When the reaction Rh(acac)(cod)* → Rh(cod)* + acac* on Rh(111) precovered with 0.6 acac per nm² (1.57 nm² cell, acac: acetylacetonate, cod: 1,5-cyclooctadiene) is calculated with rev-vdW-DF2 (remark: DFT didn't follow the whole path), the Rh-O distance in the transition state (breaking bond) is 2.74 Å, the magnitude of the transition state's imaginary frequency (rigid slab) is 41 cm-1, the net Bader charge on the adsorbate in the transition state is -0.43 e and the zero-point correction to the forward barrier is -0.04 eV.